Relaxed structures from a DFT study of a recoiling Sb atom in AlSb (F-43m); bonded to 4 Al, 144-atom cell at 0 K, 55° from pointing at a bonded neighbour, on a line that passes 1.6 Å from the Al atom 4.9 Å ahead

They can include metastable forms, forms that only their symmetry keeps from distorting, and reference structures, such as a clean host or a free molecule. Many lattices were held, and may come from another functional. Learned potentials proposed many of the starting structures, and made any amorphous part.

A supercell after a recoil (72 Al and 72 Sb atoms), relaxed in r2SCAN:
144
Lattice="12.3627 -9.272 -9.272 12.3627 -9.272 9.272 -12.3627 -9.272 9.272" pbc="T T T"
Sb 10.9 -10.788 -7.684
Al 12.454 -12.349 -6.168
Al 9.348 -9.234 -6.157
Sb 10.935 -13.845 -4.556
Sb 7.814 -10.79 -4.613
Sb 14.016 -10.766 -4.63
Al 15.299 -12.665 -3.352
Al 12.47 -15.454 -3.068
Al 9.345 -12.33 -3.058
Al 6.263 -9.251 -3.076
Al 6.294 -15.423 -3.035
Sb 10.924 -16.985 -1.517
Sb 17.093 -17.007 -1.521
Sb 7.829 -13.877 -1.495
Sb 14.031 -13.949 -1.453
Sb 4.749 -10.822 -1.508
Sb 10.905 -10.813 -1.534
Sb 7.825 -7.718 -1.54
Sb 4.77 -4.598 -1.528
Al 0.136 -12.422 -0.066
Al 6.36 -18.56 0.024
Al 12.484 -18.519 0.017
Al 18.71 -18.512 -0.018
Al 3.287 -15.54 0.047
Al 9.382 -15.431 0.027
Al 12.454 -12.335 -0.007
Al 3.195 -9.277 0.019
Al 9.351 -9.287 -0.01
Al 6.289 -6.167 0.006
Al 0.13 -6.124 0.015
Al 3.23 -3.061 0.028
Al 0.101 -18.52 0.063
Al 15.682 -15.403 0.12
Al 6.266 -12.388 0.072
Sb 17.298 -13.688 1.337
Sb 14.045 -16.974 1.542
Sb 1.612 -10.82 1.521
Sb 4.791 -20.076 1.57
Sb 10.952 -20.076 1.563
Sb 1.701 -17.024 1.611
Sb 7.849 -16.982 1.583
Sb 20.19 -16.947 1.563
Sb 4.759 -13.976 1.644
Sb -1.434 -13.887 1.559
Sb 10.941 -13.882 1.554
Sb 14.04 -10.894 1.603
Sb 7.832 -10.824 1.564
Sb 4.752 -7.724 1.55
Sb 1.675 -4.595 1.571
Sb -1.355 -7.565 1.691
Al 15.681 -18.497 3.013
Al 18.591 -15.329 3.008
Al -3.06 -12.279 3.019
Al 6.37 -21.593 3.104
Al 12.501 -21.616 3.106
Al 18.647 -21.609 3.106
Al 9.412 -18.528 3.102
Al 0.102 -15.465 3.096
Al 12.505 -15.417 3.088
Al 15.693 -12.465 3.06
Al 3.165 -12.373 3.084
Al 9.38 -12.363 3.108
Al 0.117 -9.27 3.118
Al 6.281 -9.285 3.098
Al 3.198 -6.182 3.09
Al 3.303 -18.521 3.16
Al 6.288 -15.552 3.227
Al -2.978 -6.094 3.177
Sb 14.166 -20.042 4.531
Sb 10.92 -16.917 4.617
Sb 17.145 -16.942 4.616
Sb -4.525 -13.887 4.61
Sb 1.663 -13.941 4.649
Sb 14.05 -13.883 4.636
Sb -1.456 -10.819 4.617
Sb 4.716 -10.815 4.628
Sb 7.847 -7.76 4.616
Sb 4.827 -4.657 4.616
Sb 17.118 -23.157 4.669
Sb 7.936 -20.097 4.671
Sb -1.438 -16.994 4.658
Sb 7.837 -13.905 4.661
Sb 10.936 -10.824 4.652
Sb -4.522 -7.672 4.703
Sb 1.667 -7.716 4.661
Sb 4.883 -17.201 4.884
Al 9.47 -21.824 6.017
Al 12.67 -18.344 5.996
Al 15.559 -21.628 6.214
Al 0.071 -18.545 6.212
Al 3.28 -15.469 6.161
Al -3.005 -15.439 6.172
Al 9.408 -15.395 6.222
Al 15.601 -15.418 6.185
Al -6.029 -12.35 6.195
Al 0.101 -12.374 6.165
Al 6.294 -12.329 6.174
Al 12.511 -12.344 6.191
Al -2.963 -9.267 6.194
Al 3.2 -9.271 6.204
Al 9.418 -9.251 6.192
Al 6.297 -6.257 6.193
Al 6.476 -18.866 6.582
Sb 11.7 -20.581 6.887
Sb 7.812 -23.195 7.642
Sb 1.661 -16.973 7.691
Sb -1.438 -13.916 7.72
Sb 4.703 -13.83 7.716
Sb -4.474 -10.829 7.749
Sb 1.616 -10.8 7.716
Sb 7.866 -10.799 7.713
Sb -7.555 -7.778 7.75
Sb 10.936 -26.243 7.761
Sb 14.129 -23.286 7.777
Sb 7.818 -16.852 7.782
Sb 14.064 -16.938 7.761
Sb 10.957 -13.857 7.752
Sb 13.991 -10.804 7.8
Al 6.986 -20.738 8.468
Sb 9.715 -20.401 8.818
Al 9.358 -24.674 9.276
Al 0.107 -15.435 9.281
Al 6.26 -15.32 9.255
Al -2.946 -12.373 9.301
Al 3.173 -12.308 9.264
Al 9.386 -12.334 9.289
Al 2.921 -18.245 9.606
Al 9.08 -18.107 9.737
Sb -1.403 -17.071 10.761
Sb -4.506 -13.927 10.828
Sb 1.657 -13.875 10.809
Sb 7.843 -13.869 10.849
Sb 4.806 -10.807 10.758
Sb 4.764 -16.882 10.865
Sb 7.516 -19.934 11.043
Al -2.964 -15.56 12.283
Al 0.121 -18.554 12.386
Al 3.161 -15.388 12.413
Al 6.096 -18.424 12.602
Sb -1.368 -14.078 13.764
Sb 1.679 -17.024 13.932
Sb 4.66 -20.117 14.022
Al 3.169 -18.555 15.539
Al 0.152 -15.472 15.473
